Calculated properties

According to rev-vdW-DF2, the reaction H2O* → OH* + H* on Rh(211) precovered with 1.7 (Cp) per nm² (1.78 nm² cell) (remark: this method missed its lab check on clean surfaces' barriers; the search may have missed a lower arrangement of the layer; any barrier to entering the layer is left out) has an energy of the transition state relative to the gas-phase reactant of 0.07 eV.